DFT results

| formula | system | theory | remark | result |
|---|---|---|---|---|
| α-cristobalite SiO2(101) with 4.9 F atoms per nm² | ligand transfer F* + SiCl(CH3)3 → Cl* + SiF(CH3)3, which hands Cl to a top Si atom (originally bonded to 3 O and 1 F), 1.63 nm² slab cell | rev-vdW-DF2//r²SCAN+rVV10 | r2SCAN+rVV10 missed its lab check on barriers | activation energy from the adsorbed state 1.83 eV; energy of the TS referenced to the separated reactants 1.46 eV; reverse activation energy from the adsorbed products 1.60 eV; overall energy barrier, desorption included (largest energy rise from any state to any later state) 1.83 eV |
| H-terminated Si(100)-(2×1) with one H per dimer atom | reaction Si-H* + SiH2I2 → Si-SiH2I* + HI (ligand exchange on a hydrogen-ended surface), in-plane supercell area 1.18 nm² | ωB97M-V//r²SCAN+rVV10 | not checked against measurements | activation energy from the adsorbed state 1.69 eV; apparent barrier referenced to separated reactants 1.19 eV; reverse activation energy from the adsorbed products 1.03 eV; overall activation energy, largest rise from any state to a later one, with desorption included 1.69 eV |
| H-terminated 4H-SiC(0001) (one H per surface Si atom) | etch step (*C)2SiF2 + HF(g) + H2O(g) → (*C)SiF3 + *CH + H2O(g) (HF breaking the Si-C back bond, with H2O as the proton's relay; once the site has reacted with 1 HF), A_cell = 0.98 nm² | RPBE//r²SCAN+rVV10 | r2SCAN+rVV10 missed its lab check on barriers; on the hexagonally stacked one of this polytype's two terraces | activation energy from the adsorbed state 3.02 eV; ΔE‡ measured from the separated reactants 2.69 eV |
| uncovered Pt(111) surface | etch step CH3F(g) → CH3 (on 1 Pt) + F (on 1 Pt) (CH3F breaking its C-F bond), 1.07 nm² slab cell | r²SCAN+rVV10 | not checked against measurements; its electronic state is in doubt | activation energy from the adsorbed state 1.80 eV; energy of the TS referenced to the separated reactants 1.49 eV; reverse reaction barrier 1.93 eV; overall barrier height, max(E_j − E_i) for state j after state i 1.80 eV |
| bare TiN(100) | reaction PhSH → SPh* + H* (by S-H scission, on the surface's metal atoms; PhSH = benzenethiol), 1.16 nm² cell | r²SCAN+rVV10 | this method missed its lab check on barriers; a structure isn't fully relaxed | activation barrier from the adsorbed state 0.32 eV; transition-state energy referenced to the reactants at infinite separation -0.88 eV |
| otherwise bare GaN(10-10) surface under −3.0% biaxial strain | reaction NH3(g) + CH3* → NH2* + CH4(g) (exchange with a surface group; the molecule's H atom bonds to the surface group's C atom, and the rest of the molecule stays on the surface) at a surface Ga atom, H adsorbed on a neighbouring N atom, 1.24 nm² slab cell | r²SCAN+rVV10 | not checked against measurements | activation energy from the adsorbed state 1.60 eV; apparent barrier referenced to separated reactants -0.17 eV; reverse activation energy from the adsorbed products 0.89 eV |
| clean Si(001)-2×1 whose outermost atomic layer is Ge | reaction SiH4(g) → SiH3* + H* (dissociative adsorption) at the two atoms of one dimer (bare Ge and bare Ge), in-plane supercell area 2.36 nm² | RPBE//r²SCAN+rVV10 | r2SCAN+rVV10 missed its lab check on barriers | activation energy from the adsorbed state 0.68 eV; apparent barrier referenced to separated reactants 0.75 eV; E_a,rev 1.65 eV; overall kinetic barrier (largest cumulative energy climb between any state and a later one) 0.75 eV |
| a-Si2N2O | reaction Si-O + NH3 → Si-NH2 + H-O of one molecule with one Si-O bond, for one representative 1.61 Å Si–O bond, attacked Si coordinated by 1 O and 3 N, leaving O by 2 Si, Si–O–Si angle 163° | PBE0-D3(BJ) on r²SCAN+rVV10 geometries | barely checked against measurements; a learned potential made the glass; other bonds change too; probably about 0.2 eV too low, to judge by coupled cluster on molecules; the highest of 2 saddles; includes the molecule's move from another atom, where it may react more easily; a higher saddle may lie on the way | activation energy E_a from the lowest-energy pre-reaction state at the bond 3.70 eV |